Calculated properties

WNi6Al (space group #123) was studied in RPBE, where its S adsorption energy (RPBE) equals -2.32 eV.
a Ca2Pd3Ge(20-25) slab (space group #166) was studied in r2SCAN, where its work function Φ equals 2.99 eV.
The (100) surface of SiS2 (space group P21/c) (slab: large) was studied in the study of adsorption in HSE06 (starting from r2SCAN+rVV10's structures), where its CO adsorption energy (HSE06) equals 0.01 eV.
A neutral missing Se atom (VSe) in BaLaCuSe3 (space group #62) (Se-rich limit) was studied in r2SCAN+rVV10, where its formation energy E_f equals 4.18 eV.
Within DD-RSH-CAM with spin-orbit coupling, BaSrHfSnO6 (space group #216) is found to have a computed energy by which the lowest direct gap exceeds the band gap with the DD-RSH-CAM functional of 0.00 eV.
a Fe8Ga(11-23) slab (space group #148) was studied in r2SCAN, where its surface energy σ equals 2.42 J m-2.
Measurements on FeSi2 (Cmce) find a band gap of 0.85 eV (orthorhombic β, 298 K, direct). Within HSE06, orthorhombic FeSi2 is found to have a computed VBM–CBM gap of 1.61 eV.
Within r2SCAN, a Bi2Si2O7(001) slab (space group #12) is found to have a surface energy σ of 0.53 J m-2.
Ca2SiO4 (space group #227) was studied in HSE06, where its computed VBM–CBM gap equals 4.03 eV.
a Chevrel-phase LaMo6Se8(01-12) slab was studied in r2SCAN, where its surface energy σ equals 0.56 J m-2.
TiZnGa2 (space group #123) was studied in r2SCAN, where its ΔEf equals -0.41 eV/atom.
Within the study of a defect (r2SCAN+rVV10, against HSE06's band edges), an interstitial Ag atom (Ag(i)) in ZnTe (space group #181) is found to have an energy of formation of the defect with the Fermi energy at the gap centre, in the growth limit that favours it of 1.03 eV and an interstitial E_f at EF = Eg/2 (elemental chemical potential) of 1.03 eV.
Within r2SCAN, BaSn3O4 (space group P-3m1) is found to have a magnetization M of 0.00 Bohr magnetons per atom.
Within r2SCAN, a CeRhGe3(100) slab (space group #107) is found to have a surface energy σ of 1.04 J m-2.
MnP-type PtGe (space group #62) was studied in r2SCAN+rVV10, where its magnetization M equals 0.00 Bohr magnetons per atom.
Sc3SnC (space group Pm-3m) was studied in PBEsol, where its G equals 88 GPa and its elastic modulus (E) equals 208 GPa.
Within HSE06, NaAlTe2 (space group #140) is found to have a computed direct gap Eg^dir of 2.06 eV and a computed electronic band gap Eg with SOC included of 1.96 eV.
CaNi(SO4)2 (space group C2/m) was studied in r2SCAN+U, where its ΔEf equals -1.99 eV/atom.
Within r2SCAN, ScInSn (space group #63) is found to have a density ρ of 6.64 g/cm3, an energy relative to the most stable decomposition products of 11 meV atom⁻¹, a cohesive energy Ec of 3.69 eV/atom and a total density of states (TDOS) at EF of 0.52 per eV per atom.
Within r2SCAN, a Pr2Ni7P4(011) slab (space group #31) (nonmagnetic calculation) is found to have a surface energy σ of 1.63 J m-2.
Mg8TiSn7As16 (space group #82) was studied in HSEsol, where its density ρ equals 4.41 g/cm3 and its energy relative to the most stable decomposition products equals 47 meV atom⁻¹.
Within HSE06+D3, AlSe (space group #166) is found to have a ΔEf of -0.78 eV/atom.
Within r2SCAN, Dy2Ho2Ir3 (space group R-3m) (remark: 4f moments left out) is found to have a magnetization M of 0.00 Bohr magnetons per atom.
KAlTe2 (space group #15) was studied in r2SCAN+rVV10, where its magnetization M equals 0.00 Bohr magnetons per atom.
Within the study of doping limits (r2SCAN, against HSE06's band edges), β-Mg2Si is found to have a p-type doping limit relative to the valence band maximum of -0.31 eV and an n-type Fermi-level limit below EC of -0.67 eV.
Within r2SCAN, Fe5AlSi4 (space group #19) is found to have a ΔEf of -0.26 eV/atom.
Within an optimally tuned hybrid (PBE-based), CaAl2Si2-type BaCd2As2 is found to have an optimally tuned short-range exact-exchange fraction of 23.5 % and a spread of the WF selected for tuning of 4.23 Å².
Within r2SCAN, BaCa(O2)2 (space group #123) (remark: without LO-TO splitting) is found to have a highest phonon wavenumber at q = 0 (without LO–TO splitting) of 943 1/cm.
AgCuCdSiTe4 (space group #82) was studied in QSGW with the vertex, where its Eg^dir (QSGW + vertex) equals 1.30 eV.
Within r2SCAN, LaSbS3 (space group #14) is found to have a magnetization M of 0.00 Bohr magnetons per atom.
NbHTe2 (space group #160) was studied in r2SCAN+rVV10, where its computed direct gap Eg^dir equals 1.68 eV and its computed electronic band gap Eg with SOC included equals 1.13 eV.
Mn16O3SeF24 (space group I222) was studied in r2SCAN+U, where its volume per atom equals 12.7 Å^3/atom.